DFT results

According to rev-vdW-DF2, Mn5Si3-type pentatitanium trisilicide has an ω_max (no LO–TO splitting) of 440 cm^-1, an E_ZPE of 0.048 eV atom⁻¹ and a S_vib at 298 K per mole of formula units of 181.5 J/(mol K).